[r²SCAN+rVV10] BuSH adsorbed on Mo(110), with half a layer of O in threefold hollows (2×1), coverage 0.89 per nm², intact (remark: at best metastable, as a reacted form is lower in r2SCAN+rVV10): shortest bond from adsorbate S to surface Mo = 2.59 Å, largest Δd(S-C) on adsorption = 0.015 Å, largest Δd(C-H) on adsorption = 0.010 Å